Simulation summary

At the WC level, Ag2AuCu (P4/mmm) (remark: doubtful: it includes the strain energy of another functional's geometry) shows an energy of mixing from AuCu3 and AuAg3 in the Pm-3m structure of 54.83 meV/atom.